Calculations on a magnesium–nitrogen defect pair (MgB–NB) in h-BN (space group No. 194) (at the measured lattice, charge 0, spin 1/2, about C1 symmetry, nucleus: N with 3 B at 1.43 to 1.44 Å, 2.87 Å from the atom with the most spin) with r2SCAN on HSE06 geometries (remark: in a test radical the isotropic part was over 25% off the all-electron value) yield an isotropic hyperfine parameter A_iso of ¹⁴N of 2.19 MHz and a nitrogen-14 anisotropic hyperfine parameter (A∥ − a)/2 of 1.82 MHz.
Calculations on the band of the skeletal bend at N bonded to two C and Hf (mixed with the skeletal bend at Hf bonded to three N and Si; 3 modes per cell) at the reacting site after the step Si-H* + Hf(NEtMe)4 → Si-Hf(NEtMe)3* + HNEtMe on Si0.5Ge0.5(100)-(2×1), with one H on each dimer atom (1.2 nm² cell) with PBEsol (remark: not checked against measurements; one random arrangement of the alloy; the product may have lower forms; rough, from few k-points) yield a sum of the two in-plane components of the infrared intensity per cell of 18 km/mol.
Calculations on the surface step Al(C2H5)Br* → AlBr* + C2H5* on Al-terminated ZrAl3(110) with the D0₂₃ structure with harmonic transition-state theory on rev-vdW-DF2 (remark: this method missed its lab check on barriers) yield a lg(k_fwd/s⁻¹) at 200 °C of 7.9, a lg(k_fwd/s⁻¹) at 300 °C of 8.7, a lg(k_fwd/s⁻¹) at 400 °C of 9.2 and a log10 kb (s⁻¹ per site, unit coverages) at 300 °C of 12.0.
Calculations on Ru(CH2CHCHCH2)(CO)3(a) → Ru(CH2CHCHCH2)(CO)2(a) + CO(a) on oxygen-precovered ruthenium (0001) at 10.1 O nm⁻² (in-plane cell area 1.59 nm²) with harmonic transition-state theory on RPBE//rev-vdW-DF2 (remark: a ligand is bound by another atom than usual; the barrier may be too high, as the path starts above the reactants' lowest state; the saddle has no imaginary mode on a rigid slab; may be too fast, as any rise to the separated fragments isn't counted; the reactant is unbound in this method, so this means little) yield a lg(k_fwd/s⁻¹) at 200 °C of 11.5, a lg(k_fwd/s⁻¹) at 300 °C of 11.8 and a lg(k_fwd/s⁻¹) at 400 °C of 12.1.